Mn2InCr3Se8 (R-3m) | r2SCAN meta-GGA | m*_DOS (electrons): 0.21 m0 | Nc at 300 K: 2.4e+18 cm⁻³ | energy separation to the next conduction band of the same spin: 0.96 eV | energy separation to the opposite-spin conduction band minimum: 0.14 eV | hole mass: 1.3 m0 | density of states effective mass of holes: 1.4 m0
Ti3Mn2 (P4/mmm) | r2SCAN meta-GGA | ε1 at 633 nm: 3.7 | imaginary dielectric function ε2(633 nm): 17
V12Co3Ni (Pmmm) | r2SCAN meta-GGA | avg. Bader vol. (V): 11.1 Å³ | avg. Bader vol. (Co): 16.1 Å³ | avg. Bader vol. (Ni): 15.8 Å³
Hf4AlAs (I422) | r2SCAN meta-GGA | 4p-projected electron count per As site in the occupied bands: 3.6 | band center ε_4p − EF of occupied As states: -4.47 eV
Mg5Zn4Sn (P4/mmm) | r2SCAN meta-GGA | maximum ρλ over the transport axes: 10.6 ×10⁻¹⁶ Ω m²
CoRh4Ga5 (P4/mmm) | r2SCAN meta-GGA | ⟨q_Bader⟩(Co): -0.25 e | ⟨q_Bader⟩(Rh): -0.68 e | ⟨q_Bader⟩(Ga): 0.59 e
Ba8Bi5As (I-4) | r2SCAN+rVV10 | Fermi-level DOS projected onto Ba 5d orbitals (per eV per Ba atom): 0.37 | Fermi-level DOS projected onto Bi 6s orbitals (per eV per Bi atom): 0.009 | Fermi-level DOS projected onto Bi 6p orbitals (per eV per Bi atom): 1.92 | Fermi-level DOS projected onto As 4s orbitals (per eV per As atom): 0.009 | Fermi-level DOS projected onto As 4p orbitals (per eV per As atom): 0.80
Ag6MgMo10O33 (P1) | r2SCAN+U | 4d-projected electron count per Ag site in the occupied bands: 9.8 | occupied Ag 4d band center relative to the valence band maximum: -2.52 eV | 4d-projected electron count per Mo site in the occupied bands: 3.4 | occupied Mo 4d band center relative to the valence band maximum: -5.74 eV | 2p-projected electron count per O site in the occupied bands: 4.8 | occupied O 2p band center relative to the valence band maximum: -4.37 eV
Hf3IrGa3 (Cmcm) | r2SCAN meta-GGA | CIE 1976 lightness: 77 | CIELAB a*: 1 | b* value: 6 | colour coordinate C* (CIELAB): 6
TlSr2OsO6 (P1) | r2SCAN meta-GGA | effective mass mn* for electrons 25° away from [11−1]: 2.5 m0 | effective mass mn* for electrons 24° away from [1−11]: 3.8 m0 | effective mass mn* for electrons 18° away from [011]: 24 m0
Sr10CuFe4O20 (I4/m) | r2SCAN+U | copper electric field gradient (Vzz): 1.76 ×10²¹ V/m² | η of the EFG at Cu: 0.00 | absolute value of the nuclear quadrupole coupling constant of copper: 9.36 MHz | highest Cu NQR frequency: 4.68 MHz | iron electric field gradient (Vzz): 1.96 ×10²¹ V/m² | η of the EFG at Fe: 0.46
SbOF3 (P42/mnm) | r2SCAN+rVV10 | E_f: -2.1 eV per atom